Formula & Symmetry & Method & Remark & Alloy formation enthalpy from the R3m parent compounds BaPdZnGa and BaPdZnSi [meV per atom] \\
\hline
Ba$_{3}$Pd$_{3}$Zn$_{3}$Ga$_{2}$Si & No. 8 & optPBE-vdW & doubtful & 3.159 \\